DFT results

gaseous SnMeBr3⁻, doublet, anion of: tribromo(methyl)tin by ωB97X-D3(BJ) => zero-point energy 1.030 eV, lowest harmonic wavenumber 14 cm-1, highest harmonic wavenumber 3173 cm-1
gaseous MoClBr3⁺, doublet, cation of: tribromochloromolybdenum by ωB97X-D3(BJ) => zero-point energy 0.123 eV, lowest harmonic wavenumber 25 cm-1, highest harmonic wavenumber 504 cm-1
gaseous Mo(C4H6)⁻, sextet, anion of: (butadiene)molybdenum by ωB97X-D3(BJ) (remark: a ground state's spin is unsure) => zero-point energy 2.299 eV
gaseous CuFCl⁻, singlet, anion of: chlorofluorocopper by ωB97X-D3(BJ) => zero-point energy 0.070 eV